Computed values

Q: What does DFT (PBEsol) give for LaAgTi2O6 (P4/mmm) (+1.2% biaxial strain in the (001) plane)?
A: The conduction-band effective mass is 0.62 m_0.

Task: estimate the DFT (PBEsol) result for Ge3 Hf3 N8 (Pm).
Answer: conduction-band effective mass 0.30 m_0

Task: estimate the DFT (PBEsol) result for Hf2 Mg1 O6 Zn1 (R3) (-0.8% biaxial strain parallel to (0001)).
Answer: conduction-band effective mass 0.42 m_0

Q: What does DFT (PBE) give for Ge5 N8 Si1 (Cc) (-2.4% biaxial strain parallel to (001))?
A: The conduction-band effective mass is 0.33 m_0.

Task: estimate the r²SCAN+D3(BJ) result for Lu4AlNbO10 (Cc) (+4.5% biaxial strain in the (001) plane).
Answer: conduction-band effective mass 0.53 m_0

Task: estimate the optB88-vdW result for sulvanite-type Cu3TaSe4 (+0.8% uniaxial deformation along [111]).
Answer: conduction-band effective mass 1.11 m_0

Task: estimate the r²SCAN+D3(BJ)+SOC result for double perovskite Cs2AgInBr6 (Fm-3m).
Answer: conduction-band effective mass 0.21 m_0

Q: What does DFT-LDA give for S7 Se1 Sn4 (R3m)?
A: The conduction-band effective mass is 0.36 m_0.

Task: estimate the r2SCAN meta-GGA result for Ge1 O6 Si2 (C2) (+2.4% uniaxial deformation along [100]).
Answer: conduction-band effective mass 0.54 m_0

Q: What does DFT (PBEsol) give for LiSbS2 (P-3m1) (remark: doubtful)?
A: The conduction-band effective mass is 0.24 m_0.

Q: What does rev-vdW-DF2 give for Ge2 S1 Se1 (Pmn21)?
A: The conduction-band effective mass is 0.28 m_0.

Q: What does r²SCAN+SOC give for a 2D slab of In1 Se1?
A: The conduction-band effective mass is 0.19 m_0.

Q: What does WC give for Hg1 Mg5 Se5 Te1 (P3m1)?
A: The conduction-band effective mass is 0.13 m_0.

Task: estimate the DFT (PBEsol) result for Li1 O6 Ta1 Te1 (Imma).
Answer: conduction-band effective mass 0.63 m_0

Task: estimate the PBE+D3 result for Ga8 S1 Se7 (P3m1) (-1.2% biaxial strain parallel to (0001)).
Answer: conduction-band effective mass 0.15 m_0

Task: estimate the LDA+U result for O6 Pb2 Ti1 Zr1 (Cm).
Answer: conduction-band effective mass 0.34 m_0

Task: estimate the WC result for BaCd2P2 (P-3m1) (+1% biaxial strain in the (11-20) plane).
Answer: conduction-band effective mass 0.06 m_0

Q: What does optB88-vdW give for Bi1 Li4 Nb2 O12 Ta1 (R3) (ε = +3% along [0001], all other strain components zero)?
A: The conduction-band effective mass is 2.43 m_0.

Q: What does MS2 give for Al2 As1 Ga1 Sb2 (P3m1)?
A: The conduction-band effective mass is 0.18 m_0.

Task: estimate the DFT (PBEsol) result for F6 Rb1 Sb1 (R-3) (+2.4% biaxial strain parallel to (10-10)).
Answer: conduction-band effective mass 0.87 m_0

Q: What does optB88-vdW give for AlB7N8 (P-6m2) (at 1.5 GPa)?
A: The conduction-band effective mass is 0.60 m_0.

Task: estimate the DFT (PBE) result for Hf1 Mg1 O7 Si2 (C2).
Answer: conduction-band effective mass 0.62 m_0

Q: What does DFT (PBEsol) give for a 2D slab of Mo1 S2 (uniaxial ε = -0.5% along the shortest lattice translation)?
A: The conduction-band effective mass is 0.45 m_0.

Q: What does revPBE give for Al2 As5 Ga2 In1 (I-4m2) (+1% biaxial strain parallel to (001))?
A: The conduction-band effective mass is 0.03 m_0.

Task: estimate the PBE+D3(BJ) result for Ba1 Li4 N2 (I41/amd).
Answer: conduction-band effective mass 0.30 m_0

Task: estimate the DFT (PBE) result for Mg1 O8 W2 Zn1 (P2) (+1% biaxial strain parallel to (001)).
Answer: conduction-band effective mass 1.59 m_0

Q: What does RPBE give for Be2 Cd3 S1 Se5 Zn1 (P3m1)?
A: The conduction-band effective mass is 0.13 m_0.

Task: estimate the DFT-LDA result for Ag1 B1 Mg1 O3 (C2/c) (lattice parameters set to NaMgBO3 values).
Answer: conduction-band effective mass 0.36 m_0

Q: What does DFT (PBEsol) give for Hf3 O8 Zr1 (Pmm2) (+1.5% biaxial strain parallel to (010)) (remark: doubtful: the result may have an error that comes from the set-up or the analysis)?
A: The conduction-band effective mass is 0.98 m_0.

Q: What does optB88-vdW give for Al3 As1 Sb2 (I-4m2)?
A: The conduction-band effective mass is 0.10 m_0.

Q: What does DFT-LDA give for Hf3 O8 Ti1 (P-43m)?
A: The conduction-band effective mass is 1.98 m_0.

Q: What does DFT-LDA give for Cd1 Te3 Zn2 (P3m1)?
A: The conduction-band effective mass is 0.07 m_0.